Simulation summary

Compound  Space group  Method  E$_{f}$ [eV/atom]
PbPdPt$_{2}$O$_{6}$  Cmmm  r2SCAN  -0.77